{"compound": "TlSiF5", "space_group": "Imm2", "method": "DFT (r2SCAN)", "mean Bader charge (Tl) [e]": 0.94, "mean Bader charge (Si) [e]": 3.40, "mean Bader charge (F) [e]": -0.87}
{"compound": "Ta₃Te₂Se₄", "space_group": "#156", "method": "r2SCAN+rVV10", "formation energy [eV/atom]": -0.7}
{"compound": "TlP2", "space_group": "P21/c", "method": "hybrid DFT (HSE06)", "calculated least direct gap [eV]": 0.50, "calculated band gap with spin-orbit coupling [eV]": 0.48, "calculated least direct gap with spin-orbit coupling [eV]": 0.48}
{"compound": "Fr2Ag2HfSe4", "space_group": "C222", "method": "r2SCAN+rVV10 shifted to the HSE06 gap", "onset of direct absorption at 1 per μm [eV]": 3.14, "calculated onset above band gap [eV]": 0.54, "onset of direct absorption at 10 per μm [eV]": 3.63, "direct absorption at 589 nm [per μm]": 0.00, "efficiency of an ideal solar cell 0.5 μm thick by direct absorption [%]": 2.9}
{"compound": "PtVS2", "space_group": "P63/mmc", "method": "DFT (r2SCAN)", "electrons per atom (filled shells, Pt 5d)": 8.8, "band centre from the Fermi level (filled shells, Pt 5d) [eV]": -2.80, "electrons per atom (filled shells, V 3d)": 4.0, "band centre from the Fermi level (filled shells, V 3d) [eV]": -2.45, "electrons per atom (filled shells, S 3p)": 4.4, "band centre from the Fermi level (filled shells, S 3p) [eV]": -4.59}
{"compound": "Sr₃In₂As₄", "space_group": "#58", "method": "r2SCAN+rVV10", "field gradient Vzz (In) [×10²¹ V/m²]": -3.93, "field gradient's asymmetry (In)": 0.62, "quadrupole coupling size (In) [MHz]": 73.4, "highest NQR line (In) [MHz]": 11.8}
{"compound": "CuAu₂F₁₂", "space_group": "#15", "method": "DFT (r2SCAN)", "effective density of valence states at 300 K [per cm³]": 1.6e+21, "distance to the next valence band of its spin [eV]": 0.00, "distance to the valence top of the other spin [eV]": 0.65}
{"compound": "Ca₃SbTe", "space_group": "#64", "method": "r2SCAN+rVV10", "distance to the next valence band [eV]": 0.55}
{"compound": "Hf₃Zn₂Al", "space_group": "#123", "method": "DFT (r2SCAN)", "plasma frequency [eV]": 3.75, "rms Fermi velocity [×10⁵ m/s]": 4.31, "resistivity times mean free path [×10⁻¹⁶ Ω m²]": 15.9, "lowest plasma frequency [eV]": 2.42, "highest plasma frequency [eV]": 4.27, "resistivity times mean free path along best axis [×10⁻¹⁶ Ω m²]": 12.2}
{"compound": "Pb₂Cu(AsO₄)₂", "space_group": "#12", "method": "r2SCAN+U", "calculated band gap [eV]": 2.4}
{"compound": "Cs₂PS₄", "space_group": "#11", "method": "r2SCAN+rVV10", "states at the Fermi level per eV per atom of its element (P 3p)": 0.007, "states at the Fermi level per eV per atom of its element (S 3p)": 0.13}
{"compound": "GaSb₂O₆", "space_group": "#136", "method": "DFT (r2SCAN)", "absorption of a small sphere in water (400 to 700 nm) [μm²/μm³]": 3.3, "absorption of a small sphere in water (700 to 1350 nm) [μm²/μm³]": 27}
{"compound": "BaZn₂P₂", "space_group": "#164", "method": "DFT (r2SCAN)", "mean Bader charge (Ba) [e]": 1.32, "mean Bader charge (Zn) [e]": 0.62, "mean Bader charge (P) [e]": -1.28}
{"compound": "Hf3NiCu2", "space_group": "Cmmm", "method": "DFT (r2SCAN)", "nearest neighbours (Hf–Ni) [Å]": 2.71, "nearest neighbours (Hf–Cu) [Å]": 2.73}
{"compound": "RbAuI₂Br₂", "space_group": "#14", "method": "hybrid DFT (HSE06)", "calculated band gap [eV]": 1.6}
{"compound": "gamma-nickel(II) orthosilicate", "method": "r2SCAN+U", "Curie Weiss temperature [K]": 11}